r2SCAN+rVV10 run on Hf(OMe)4 adsorbed on dried amorphous SiO2, with strained, exposed Si and 1.4 free OH per nm², molecularly adsorbed at 0.69 per nm² (remark: this method missed its lab check; one small patch, and a learned potential made the glass; counts from the monomer, though the vapour can be largely dimers; the surface is metastable, as it has a lower form; at best metastable, as a reacted form is lower in r2SCAN+rVV10) finished: electronic adsorption energy ΔE_ads, exothermic negative = -3.05 eV